First-principles data

Crystal	Space group	Theory	Result
VCrW	I4mm	HSE	elastic constant C13 168.1 GPa; elastic constant C33 480.7 GPa; elastic constant C44 97.95 GPa; Poisson's ratio from the Hill-averaged bulk and shear moduli 0.310; polycrystalline longitudinal elastic wave velocity v_l 6.046 km/s; polycrystalline transverse sound velocity 3.175 km/s
NiAuAl2	P3m1	GGA-PBEsol	elastic constant C13 100.5 GPa; elastic constant C33 237.1 GPa; elastic constant C44 46.13 GPa; intraband plasma frequency ω_p (isotropic average) 6.317 eV; Drude ħω_p (ab-plane component) 6.125 eV; Drude plasma energy ħω_p along the c axis 6.683 eV
ordered ZnSe₀.₅Te₀.₅	P3m1	GGA-PBEsol	elastic constant C13 32.10 GPa; elastic constant C33 110.2 GPa; elastic constant C44 20.94 GPa; Poisson's ratio from the Hill-averaged bulk and shear moduli 0.303; polycrystalline longitudinal elastic wave velocity v_l 4.010 km/s; polycrystalline transverse sound velocity 2.130 km/s
Ca₂AuMg	P4/mmm	GGA-PBEsol	elastic constant C13 33.50 GPa; elastic constant C33 53.74 GPa; elastic constant C44 29.59 GPa; intraband plasma frequency ω_p (isotropic average) 5.261 eV; Drude ħω_p (ab-plane component) 5.354 eV; Drude plasma energy ħω_p along the c axis 5.070 eV
Sn₂ZrS₄Se₂	P3m1	rVV10	elastic constant C13 15.16 GPa; elastic constant C33 36.19 GPa; elastic constant C44 9.76 GPa; Poisson's ratio from the Hill-averaged bulk and shear moduli 0.260
V₂PdC	R3m	GGA-PBEsol	elastic constant C13 151.4 GPa; elastic constant C33 403.6 GPa; elastic constant C44 77.02 GPa; Poisson's ratio from the Hill-averaged bulk and shear moduli 0.314; polycrystalline longitudinal elastic wave velocity v_l 6.715 km/s; polycrystalline transverse sound velocity 3.499 km/s
Rb₂Na₂HgAs₂	R3̄m	PBEsol+SOC	elastic constant C13 10.28 GPa; elastic constant C33 39.07 GPa; elastic constant C44 1.09 GPa; Poisson's ratio from the Hill-averaged bulk and shear moduli 0.396; polycrystalline longitudinal elastic wave velocity v_l 2.348 km/s; polycrystalline transverse sound velocity 0.973 km/s
MgAc₂O₄	I4/mmm	GGA-PBEsol	elastic constant C13 95.89 GPa; elastic constant C33 251.6 GPa; elastic constant C44 77.06 GPa; Poisson's ratio from the Hill-averaged bulk and shear moduli 0.263; polycrystalline longitudinal elastic wave velocity v_l 5.258 km/s; polycrystalline transverse sound velocity 2.980 km/s
ScCuTe2	P-421m	GAM	elastic constant C13 29.94 GPa; elastic constant C33 39.65 GPa; elastic constant C44 6.20 GPa; Poisson's ratio from the Hill-averaged bulk and shear moduli 0.372; polycrystalline longitudinal elastic wave velocity v_l 2.977 km/s; polycrystalline transverse sound velocity 1.341 km/s
MgScCu	I4mm	HSE	elastic constant C13 45.75 GPa; elastic constant C33 86.29 GPa; elastic constant C44 50.02 GPa; Poisson's ratio from the Hill-averaged bulk and shear moduli 0.237; polycrystalline longitudinal elastic wave velocity v_l 5.371 km/s; polycrystalline transverse sound velocity 3.155 km/s
AlTlSb₂	I4̄2d	HSE	elastic constant C13 34.14 GPa; elastic constant C33 69.50 GPa; elastic constant C44 33.37 GPa; Poisson's ratio from the Hill-averaged bulk and shear moduli 0.263; polycrystalline longitudinal elastic wave velocity v_l 3.647 km/s; polycrystalline transverse sound velocity 2.069 km/s
KNa₄CuO₂Se	P4/mmm	GGA-PBEsol	elastic constant C13 17.11 GPa; elastic constant C33 90.75 GPa; elastic constant C44 8.98 GPa; Poisson's ratio from the Hill-averaged bulk and shear moduli 0.291; polycrystalline longitudinal elastic wave velocity v_l 4.602 km/s; polycrystalline transverse sound velocity 2.497 km/s
NaLaIn₂Br₆	R3	GGA-PBEsol	elastic constant C13 11.64 GPa; elastic constant C33 13.89 GPa; elastic constant C44 5.18 GPa; Poisson's ratio from the Hill-averaged bulk and shear moduli 0.380; polycrystalline longitudinal elastic wave velocity v_l 2.212 km/s; polycrystalline transverse sound velocity 0.972 km/s
Al4P3As	P3m1	GGA-PBEsol	elastic constant C13 43.22 GPa; elastic constant C33 165.1 GPa; elastic constant C44 34.38 GPa; Poisson's ratio from the Hill-averaged bulk and shear moduli 0.281; empirically estimated Vickers hardness 6.412 GPa; polycrystalline longitudinal elastic wave velocity v_l 7.165 km/s
ordered RbSe₀.₇₅S₀.₂₅	P3m1	GGA-PBEsol	elastic constant C13 7.62 GPa; elastic constant C33 14.23 GPa; elastic constant C44 9.23 GPa; Poisson's ratio from the Hill-averaged bulk and shear moduli 0.260; polycrystalline longitudinal elastic wave velocity v_l 2.670 km/s; polycrystalline transverse sound velocity 1.520 km/s
TaPdCu	P-6m2	GGA-PBEsol	elastic constant C13 105.5 GPa; elastic constant C33 428.6 GPa; elastic constant C44 46.91 GPa; intraband plasma frequency ω_p (isotropic average) 5.994 eV; Drude ħω_p (ab-plane component) 5.493 eV; Drude plasma energy ħω_p along the c axis 6.887 eV